Simulation summary

At the r²SCAN level, Li4Ni5O7 (P-3m1, No. 164) shows an E_form of -1.5 eV/atom.
At the r2SCAN+rVV10 level, SrCdClF3 (P4/nmm) shows a net magnetic moment μ of 0.0 μB per atom.